{"formula": "amorphous InGaZnO4 (a-InGaZnO4)", "case": "H atom (of a hydroxyl; nearest O at 1.013 and 1.51 Å; its O has Ga at 1.89 Å (which has 5 O), In at 2.09 Å (5 O)) at an O vacancy holding two H (charge +2; as one H on metal and a hydroxyl; the missing O was bonded to 2 In and 1 Zn; nearest metals In at 2.0 Å, In at 2.3 Å, Zn at 2.7 Å, Ga at 3.4 Å and Ga at 3.6 Å)", "xc": "HSE06 on r2SCAN geometries", "remark": "such values missed their lab check, which had only other elements; a learned potential made the glass; the structure isn't a minimum in HSE06", "nuclear quadrupole coupling constant C_Q of ²H [MHz]": 0.159, "asymmetry ηQ of the quadrupole coupling tensor": 0.07}
{"formula": "methylated amorphous SiO2 with 2.8 Si-CH3/nm² and 1.4 OH/nm² (model of SiOCH)", "case": "reaction [C2H3O2]* + Ta(NMe2)5 → NMe2* + [C2H3O2]Ta(NMe2)4 (Ta(NMe2)5 = pentakis(dimethylamido)tantalum) at a full inhibitor layer of acetic acid (bound by AcOH + OH* → C2H3O2* + H2O; 0.7 per nm²), in-plane cell area 1.45 nm², pressure of the gas 10 Pa", "xc": "transition-state theory on HSE06-D3(BJ)//r2SCAN+rVV10", "remark": "not checked against measurements; one patch of a glass that a learned potential made; the slab may have a lower form; with estimated vibrations", "log10 of net reaction events per site per second at 150 °C, disregarding competing reactions": -20.7, "log10 of net reaction events per site per second at 250 °C, disregarding competing reactions": -17.1, "log10 of net reaction events per site per second at 350 °C, disregarding competing reactions": -14.7}